First-principles data

Calculations on the transition structure for formation of Sn(CH3)Cl3 and Ga(CH3)2Cl via gas-phase ligand exchange of SnCl4 with Ga(CH3)3 (reaction path with 2S+1 = 1) with ωB97X-D3(BJ) yield an interatomic distance R(Ga-Cl) of the incipient bond of 2.54 Å and a Mayer bond order (MBO) of the Ga–Cl bond being formed of 0.28.